Computed values

formula; symmetry; theory; result
orthorhombic Y3Ag4Al4; #71; r2SCAN; "Im ε_inter at ħω = 3 eV 7.9; Im ε_inter at ħω = 5 eV 7.4"
monoclinic manganese(III) sulfate (Mn2(SO4)3); #14; r²SCAN+U shifted to the HSE06 gap; "direct-transition absorption onset at α = 1 × 10⁴ cm⁻¹ 2.84 eV; theoretical absorption onset relative to the band gap 0.08 eV; direct-transition absorption onset at α = 10 × 10⁴ cm⁻¹ 3.03 eV; coefficient of direct absorption for 589 nm light 0.00 per μm; maximum theoretical PV efficiency for a 0.5-micrometer-thick absorber (direct absorption only) 6.5 %"
monoclinic CrNi4Ru; #12; r2SCAN; maximum sphere-projected spin moment 2.41 μB
orthorhombic UTcS3; #62; r2SCAN; "Tc–S nearest-neighbor distance 2.40 Å; U–S nearest-neighbor distance 2.71 Å"
monoclinic Cu3V4O12; #8; HSE06; theoretical smallest direct band-gap energy E_g,dir 0.86 eV
monoclinic Sr2RhH7; #15; r2SCAN; "E_hull 0.0 meV/atom; atomization energy per atom 3.16 eV per atom; ρ 3.93 g/cm^3"
orthorhombic Na4Mn2O5; #70; HSE06; theoretical band gap 3.6 eV
Rb2MnSbF6; I4/mmm; r²SCAN+U; "Sb 5p orbital occupancy per atom 1.7; band center ε_5p − E_VBM of occupied Sb states -3.20 eV; F 2p orbital occupancy per atom 5.7; band center ε_2p − E_VBM of occupied F states -5.19 eV"
orthorhombic ZrTi2Al3; #65; r2SCAN; "main component V_zz of the EFG tensor at Zr 2.98 ×10²¹ V/m²; zirconium electric field gradient (EFG) asymmetry parameter 0.18; Zr quadrupolar coupling constant C_Q (absolute value) 12.7 MHz; highest Zr NQR frequency 3.78 MHz; main component V_zz of the EFG tensor at Ti 1.78 ×10²¹ V/m²; titanium electric field gradient (EFG) asymmetry parameter 0.15"
monoclinic SnV2O6; #12; HSE06; max abs(m) in V atomic spheres 0.75 μB
monoclinic Sr3In4Al2; #12; r2SCAN; V/N 29 Å³ per atom
triclinic C18H20CdN6O8; #2; r²SCAN+rVV10 shifted to the HSE06 gap; "direct-transition absorption onset at α = 1 × 10⁴ cm⁻¹ 4.07 eV; theoretical absorption onset relative to the band gap 0.04 eV; direct-transition absorption onset at α = 10 × 10⁴ cm⁻¹ 4.07 eV; coefficient of direct absorption for 589 nm light 0.00 per μm; maximum theoretical PV efficiency for a 0.5-micrometer-thick absorber (direct absorption only) 0.0 %"